Computed values

The 155Gd Mössbauer spectrum of rhombohedral Gd2Co17 was studied in r2SCAN, where its Gd IS (vs. SmPd3 source) equals 0.21 mm/s, its Gd Mössbauer quadrupole coupling constant e²qQ equals 3.32 mm/s, its Vzz(Gd) equals 7.53 ×10²¹ V/m² and its ηQ(Gd) equals 0.00.

The 155Gd Mössbauer spectrum of spinel Gd2MgSe4 was studied in r2SCAN+rVV10, where its Gd IS (vs. SmPd3 source) equals 0.50 mm/s, its Gd Mössbauer quadrupole coupling constant e²qQ equals 0.87 mm/s, its Vzz(Gd) equals 1.98 ×10²¹ V/m² and its ηQ(Gd) equals 0.01.

Within r2SCAN, the 155Gd Mössbauer spectrum of monoclinic LiGd(CN2)2 in P21/m, No. 11 is found to have a Gd IS (vs. SmPd3 source) of 0.59 mm/s, a Gd Mössbauer quadrupole coupling constant e²qQ of 5.55 mm/s, a Vzz(Gd) of 12.6 ×10²¹ V/m² and a ηQ(Gd) of 0.42.

The 155Gd Mössbauer spectrum of orthorhombic GdFe2AsN in Cmcm, No. 63 was studied in r2SCAN, where its Gd IS (vs. SmPd3 source) equals 0.63 mm/s, its Gd Mössbauer quadrupole coupling constant e²qQ equals 4.61 mm/s, its Vzz(Gd) equals 10.5 ×10²¹ V/m² and its ηQ(Gd) equals 0.23.

The 155Gd Mössbauer spectrum of monoclinic GdCI in C2/m, No. 12 was studied in r2SCAN+rVV10, where its Gd IS (vs. SmPd3 source) equals 0.59 mm/s, its Gd Mössbauer quadrupole coupling constant e²qQ equals -5.33 mm/s, its Vzz(Gd) equals -12.1 ×10²¹ V/m² and its ηQ(Gd) equals 0.34.

Within r2SCAN, the 155Gd Mössbauer spectrum of GdCrOS2 in C2/m is found to have a Gd IS (vs. SmPd3 source) of 0.56 mm/s, a Gd Mössbauer quadrupole coupling constant e²qQ of 8.24 mm/s, a Vzz(Gd) of 18.7 ×10²¹ V/m² and a ηQ(Gd) of 0.25.

Within r2SCAN, the 155Gd Mössbauer spectrum of tetragonal Cs2KGdF6 in I4/m, No. 87 is found to have a Gd IS (vs. SmPd3 source) of 0.54 mm/s, a Gd Mössbauer quadrupole coupling constant e²qQ of 0.27 mm/s, a Vzz(Gd) of 0.61 ×10²¹ V/m² and a ηQ(Gd) of 0.00.

The 155Gd Mössbauer spectrum of orthorhombic FrGdZnTe3 in Cmcm, No. 63 was studied in r2SCAN+rVV10, where its Gd IS (vs. SmPd3 source) equals 0.54 mm/s, its Gd Mössbauer quadrupole coupling constant e²qQ equals 2.23 mm/s, its Vzz(Gd) equals 5.07 ×10²¹ V/m² and its ηQ(Gd) equals 0.23.

The 155Gd Mössbauer spectrum of monoclinic Gd2Ti2O7 in C2/m, No. 12 was studied in r2SCAN, where its Gd IS (vs. SmPd3 source) equals 0.51 mm/s, its Gd Mössbauer quadrupole coupling constant e²qQ equals 5.61 mm/s, its Vzz(Gd) equals 12.7 ×10²¹ V/m² and its ηQ(Gd) equals 0.99.

Within r2SCAN, the 155Gd Mössbauer spectrum of cubic double perovskite Ba2GdNbO6 is found to have a Gd IS (vs. SmPd3 source) of 0.43 mm/s and a Gd Mössbauer quadrupole coupling constant e²qQ of 0.00 mm/s.

Within r2SCAN, the 155Gd Mössbauer spectrum of GdZnPO in R-3m is found to have a Gd IS (vs. SmPd3 source) of 0.53 mm/s, a Gd Mössbauer quadrupole coupling constant e²qQ of 0.21 mm/s, a Vzz(Gd) of 0.47 ×10²¹ V/m² and a ηQ(Gd) of 0.02.

The 155Gd Mössbauer spectrum of orthorhombic GdC6N9 in Cmcm, No. 63 was studied in r2SCAN, where its Gd IS (vs. SmPd3 source) equals 0.58 mm/s, its Gd Mössbauer quadrupole coupling constant e²qQ equals -6.86 mm/s, its Vzz(Gd) equals -15.6 ×10²¹ V/m² and its ηQ(Gd) equals 0.16.

The 155Gd Mössbauer spectrum of rhombohedral Gd3BiSn4O14 in R-3m, No. 166 was studied in r2SCAN, where its Gd IS (vs. SmPd3 source) equals 0.57 mm/s, its Gd Mössbauer quadrupole coupling constant e²qQ equals -8.65 mm/s, its Vzz(Gd) equals -19.6 ×10²¹ V/m² and its ηQ(Gd) equals 0.09.

Within r2SCAN, the 155Gd Mössbauer spectrum of GdAl in Cmcm is found to have a Gd IS (vs. SmPd3 source) of 0.30 mm/s, a Gd Mössbauer quadrupole coupling constant e²qQ of -3.96 mm/s, a Vzz(Gd) of -8.99 ×10²¹ V/m² and a ηQ(Gd) of 0.92.

The 155Gd Mössbauer spectrum of Cs2LiGdBr6 in Fm-3m was studied in r2SCAN+rVV10, where its Gd IS (vs. SmPd3 source) equals 0.52 mm/s and its Gd Mössbauer quadrupole coupling constant e²qQ equals 0.00 mm/s.

Within r2SCAN+rVV10, the 155Gd Mössbauer spectrum of orthorhombic RbGdZnSe3 in Cmcm, No. 63 is found to have a Gd IS (vs. SmPd3 source) of 0.52 mm/s, a Gd Mössbauer quadrupole coupling constant e²qQ of 2.87 mm/s, a Vzz(Gd) of 6.53 ×10²¹ V/m² and a ηQ(Gd) of 0.23.